Calculated properties

elementary step SiF3I* + * → SiF2I* + F* on C54-TiSi2(111) with Si termination
functional: harmonic transition-state theory on RPBE//rev-vdW-DF2
remark: a lower path, on which other bonds change too, may exist; only an estimate, as no saddle converged; the reactant is unbound in this method, so this means little
log10 of the rate constant of the forward reaction in s⁻¹ at 200 °C: 2.2
log10 of the rate constant of the forward reaction in s⁻¹ at 300 °C: 3.9
log10 of the rate constant of the forward reaction in s⁻¹ at 400 °C: 5.1

CH3C(CH2)OH* dissociation to CH3C(CH)OH* + H* at the (10-11) surface of ruthenium
functional: harmonic transition-state theory on RPBE//rev-vdW-DF2
log10 of the rate constant of the forward reaction in s⁻¹ at 200 °C: 10.3
log10 of the rate constant of the forward reaction in s⁻¹ at 300 °C: 10.8
log10 of the rate constant of the forward reaction in s⁻¹ at 400 °C: 11.2
log10 of the reverse rate coefficient in s⁻¹ per surface site at 300 °C, for unit coverages of the reacting species: 6.2
log10 of the reactive sticking coefficient at 300 °C: -3.1

elementary step MoNF3* → MoNF2* + F* on β-Mo2N(001) (Mo/N termination)
functional: harmonic transition-state theory on rev-vdW-DF2
remark: this method missed its lab check on barriers
log10 of the rate constant of the forward reaction in s⁻¹ at 200 °C: 4.7
log10 of the rate constant of the forward reaction in s⁻¹ at 300 °C: 6.1
log10 of the rate constant of the forward reaction in s⁻¹ at 400 °C: 7.2
log10 of the reverse rate coefficient in s⁻¹ per surface site at 300 °C, for unit coverages of the reacting species: 9.9

(CH3)3CNH* → (CH3)3CN* + H* on the Si-terminated Mo5Si3(110) surface
functional: harmonic transition-state theory on optB88-vdW//rev-vdW-DF2
remark: the same calculation in rev-vdW-DF2 missed its lab check on barriers
log10 of the rate constant of the forward reaction in s⁻¹ at 200 °C: 1.8
log10 of the rate constant of the forward reaction in s⁻¹ at 300 °C: 3.8
log10 of the rate constant of the forward reaction in s⁻¹ at 400 °C: 5.2
log10 of the reverse rate coefficient in s⁻¹ per surface site at 300 °C, for unit coverages of the reacting species: 0.1

H loss from cyclo[C(CHCH2)CHCHCHCH]* to the surface, giving cyclo[C(CHCH)CHCHCHCH]* + H*, on Mo(110)
functional: harmonic transition-state theory on RPBE//rev-vdW-DF2
log10 of the rate constant of the forward reaction in s⁻¹ at 200 °C: 6.2
log10 of the rate constant of the forward reaction in s⁻¹ at 300 °C: 7.4
log10 of the rate constant of the forward reaction in s⁻¹ at 400 °C: 8.2
log10 of the reverse rate coefficient in s⁻¹ per surface site at 300 °C, for unit coverages of the reacting species: 3.4

CHNH* → CH* + NH* step on Si-terminated RhSi(011), MnP prototype, with b < a < c
functional: harmonic transition-state theory on r²SCAN+rVV10//rev-vdW-DF2
remark: the same calculation in rev-vdW-DF2 missed its lab check on barriers
log10 of the rate constant of the forward reaction in s⁻¹ at 200 °C: -6.0
log10 of the rate constant of the forward reaction in s⁻¹ at 300 °C: -2.6
log10 of the rate constant of the forward reaction in s⁻¹ at 400 °C: -0.3
log10 of the reverse rate coefficient in s⁻¹ per surface site at 300 °C, for unit coverages of the reacting species: 8.0

reaction Al(C2H5)(Cp)* → Al(C2H5)* + (Cp)* on Al/Ir-terminated IrAl(110)
functional: harmonic transition-state theory on RPBE//rev-vdW-DF2
remark: the barrier may be too low, as DFT didn't follow the whole path
log10 of the rate constant of the forward reaction in s⁻¹ at 200 °C: 1.5
log10 of the rate constant of the forward reaction in s⁻¹ at 300 °C: 3.6
log10 of the rate constant of the forward reaction in s⁻¹ at 400 °C: 5.1
log10 of the reverse rate coefficient in s⁻¹ per surface site at 300 °C, for unit coverages of the reacting species: 1.8

NO* + * → N* + O* on Ni(111), with * a surface site
functional: harmonic transition-state theory on rev-vdW-DF2
remark: this method missed its lab check on barriers
log10 of the rate constant of the forward reaction in s⁻¹ at 200 °C: -0.9
log10 of the rate constant of the forward reaction in s⁻¹ at 300 °C: 1.5
log10 of the rate constant of the forward reaction in s⁻¹ at 400 °C: 3.2
log10 of the reverse rate coefficient in s⁻¹ per surface site at 300 °C, for unit coverages of the reacting species: -6.9